Calculated properties

rhombohedral BAlSb₂ (R3m, no. 160), (11-20) facet, film thickness 4.0 Å by DFT-PBE → surface energy σ 0.38 J m-2
trigonal Sn₄Pt₄S₄SbSe₁₁ (P3m1, no. 156) by DFT (LDA) → density of states N(E) averaged over approximately EF ± 0.4 eV 0.304 states/eV per atom
trigonal V₃CN₂ (P-3m1, no. 164), neutral vanadium-site vacancy (next to 6 N), 24-atom cell, μi = μi(pure element) by rSCAN (remark: doubtful: it includes the strain energy of another functional's geometry) → defect formation enthalpy ΔHf 1.85 eV
tetragonal LaCuSbO (P4/nmm, no. 129), substitutional Ge on the Sb site, dopant: Ge, 25% by DFT-PBE → unit-cell edge length a 4.234 Å, c lattice constant 8.901 Å, doped-site bond distance d_avg, averaged over the 4 nearest neighbours 2.407 Å, relative variation of the volume per atom -4.391 %